Computed values

amorphous Al2O3 with 7.2 OH per nm², carrying the product of Mo(cht)(CO)3 → Mo(cht)(CO)2* + CO, H2 adsorbed, 1.11 nm² cell
functional: r2SCAN+rVV10
remark: not checked against measurements; one patch of a glass that a learned potential made; the slab has a lower form
energy of molecular adsorption, with negative values meaning bound: -0.14 eV

amorphous SiO2 with 4.1×10¹⁴ OH/cm², bis(acetylacetonato)dicarbonylruthenium adsorbed on a full inhibitor layer of bis(dimethylamino)dimethylsilane (bound by SiMe2(NMe2)2 + H* → SiC4H12N* + C2H7N; 2.1 per nm²), cell footprint 1.45 nm²
functional: r2SCAN+rVV10
remark: not checked against measurements; one patch of a glass that a learned potential made; the slab has a lower form
energy of molecular adsorption, with negative values meaning bound: -0.80 eV